With r2SCAN+rVV10, we obtain for P2/c NiWO4(120) on R-3c ScBO3(10-11) an ideal work of separation (W_sep) of 0.96 J m⁻², a minimum atom–atom distance between film and substrate of 2.04 Å and a dipole potential step across the interface of 1.11 eV.